DFT results

Q: What does r2SCAN+rVV10 give for Ti8In4BN3 [P-3m1]?
A: The magnetization M is 0.00 μB/atom.

Q: What does r²SCAN give for Sc3Mg [P63/mmc] (remark: the magnetic order is undecided)?
A: The magnetization M is 0.44 μB/atom.